crystal, space group, functional, theoretical widest DOS gap near the Fermi level EF [eV], theoretical gap between the highest occupied and lowest unoccupied levels [eV]
orthorhombic ReMo2NbTe8, Pmm2, r2SCAN-L, 0.557, 0.557